DFT results

| Crystal | Symmetry | System | expt. | Functional | Remark | Result |
|---|---|---|---|---|---|---|
| barium indium tungsten oxide (Ba3In2WO9) | P-3m1 | neutral vacancy on the barium sublattice (site 1 of 2), cell size N_atoms = 45 | - | PBEsol | - | total magnetization of the cell 2 μB; highest spin magnetic moment among all atomic sites 0.271 μB |
| pyrite-type SnO2 | - | magnesium incorporated on the tin sublattice, site fraction 1/16 | - | r2SCAN | - | total magnetization of the cell 2 μB; highest spin magnetic moment among all atomic sites 0.217 μB |
| TaWS2Se2 | P3m1 | neutral vacancy on the selenium sublattice (next to 3 Ta), cell size N_atoms = 24 | - | r2SCAN+D3(BJ) | - | density of states within about 0.4 eV of the Fermi energy 0.188 states/eV per atom |
| AuCu3Sn4 intermetallic | P-3m1 | neutral antisite copper on the gold sublattice, 48-atom host supercell, chemical potentials taken from the elemental phases | - | r2SCAN+SOC | doubtful: it includes the strain energy of another functional's geometry | energy of formation 0.49 eV |
| thorium ruthenium phosphide (ThRu4P12) | Im-3 | neutral antisite phosphorus on the ruthenium sublattice, cell size N_atoms = 34 | - | r2SCAN | - | mean outward relaxation of the nearest neighbours around the defect 0.074 Å; maximum atomic displacement in the host lattice 0.118 Å |
| AuAl | Pnma | Zn substituting for Al, 25% Zn | - | LDA | - | density of states within about 0.4 eV of the Fermi energy 0.234 states/eV per atom |
| LiB6C | Amm2 | neutral B vacancy (site 3 of 5), 64-atom cell, from the pure elements | - | rev-vdW-DF2 | doubtful: it includes the strain energy of another functional's geometry | energy of formation 4.92 eV |
| Ti4C3O | R-3m | - | - | PBEsol | - | computed band-gap energy 0.00 eV |
| Pd (0001) | R-3m | d_slab = 13.6 Å | - | r2SCAN | - | density of states within about 0.2 eV of the Fermi energy 2.151 states/eV per atom |
| ordered Mg0.25Zn0.75Se0.75Te0.25 | P3m1 | - | - | PET-OMAD-S (machine-learned potential) | - | lowest zone-centre optic mode frequency (negative when imaginary) 36.65 cm⁻¹ |
| lead oxide (Pb3O4) | Pbam | - | Pb3O4 (P42/mbc): band gap 2.1 eV (diffuse reflectance spectroscopy) | r2SCANh | - | computed largest eigenvalue gap in the neighborhood of the Fermi level 1.904 eV; computed energy separation between the highest filled and lowest empty states 1.904 eV |
| Ge5Si4C (11-20) | R3m | d_slab = 3.8 Å | - | HISS | - | VBM depth below vacuum 5.00 eV |